Calculated properties

Compound; Space group; Case; Functional; Remark; Result; experimental value
tetragonal VRhGa2; No. 123; -; r2SCAN; -; formation energy per atom -0.44 eV/atom; -
orthorhombic AuNbSbTe4; No. 38; -; r2SCAN+rVV10; -; average volume per atom 28.8 Å³/atom; -
V2MoO5; P2/c; -; r2SCAN+U; -; formation energy per atom -2.33 eV/atom; -
tetragonal MnCoIr2; No. 123; -; r2SCAN; -; "mass density 15.81 g/cm3; energy above the convex hull of competing phases 16 meV atom⁻¹; crystal binding energy relative to isolated atoms 5.78 eV/atom; density of states at the Fermi level 0.71 per eV per atom"; -
V2ZnSn2; C2/m; -; r2SCAN; -; "maximum local magnetic moment 1.59 Bohr magnetons; volume magnetization μ0M 0.00 T; abs(P(EF)) 0.00 %; lowest energy among non-FM spin configurations, referenced to FM -48 meV per magnetic atom"; -
tetragonal CsHgF2; No. 123; -; r2SCAN; -; formation energy per atom -2.03 eV/atom; -
rhombohedral Cu2OsTaO6; No. 148; -; r2SCAN+U; -; "mass density 9.18 g/cm3; density of states at the Fermi level 0.059 per eV per atom"; -
trigonal NiSnTe3; No. 143; -; r2SCAN+rVV10; the magnetic order is undecided; net spin moment 0.02 μB/atom; -
trigonal Ta9B19N25; No. 143; -; r2SCAN; -; "shear modulus 251 GPa; E-modulus 599 GPa"; -
monoclinic Mn3RuGaSb5; No. 12; -; r2SCAN+rVV10; -; formation energy per atom -0.15 eV/atom; -
Ti3Se7; P-1; element: Mg; the filling of voids (a learned potential's choice of filling); -; magnesium atoms accommodated per host formula unit 0.5; -
monoclinic SbO(PO4); No. 15; (11-2) surface plane; r2SCAN+rVV10; -; surface energy γ 1.29 J m⁻²; -
tetragonal NbB; No. 141; (112) surface plane; r2SCAN; -; electron work function 4.12 eV; NbB (Cmcm): work function = 3.61 eV (298 K)
Fe3GaO6; Pna21; transition: Curie; HSE06 fit to orders; -; "MFA Curie temperature from a fit to magnetic orderings calculated with HSE06 644 K; Weiss temperature θ from exchange constants fitted to HSE06 spin-configuration energies -699 K; HSE06 spin-wave bandwidth from exchange constants fitted to magnetic orderings 92 meV; spin-wave stiffness constant from a fit to HSE06 energies of magnetic configurations 180 meV Å²"; -
rhombohedral AlZrMoS5; No. 160; -; r2SCAN+rVV10; -; formation energy per atom -1.34 eV/atom; -
ZnZrO3; R3c; -; r2SCAN; -; "mass density 5.82 g/cm3; energy above the convex hull of competing phases 87 meV atom⁻¹; crystal binding energy relative to isolated atoms 5.95 eV/atom"; -